Calculated properties

1. Ta on W's site in amorphous Ni55W45, mean over sites: r2SCAN meta-GGA (remark: this method missed its lab check; a learned potential made the glass; only 1 site gave a value; sites were chosen for an easy hop of the host's atom) activation energy of the vacancy hop relative to that of W itself (difference in barriers minus vacancy binding) -0.43 eV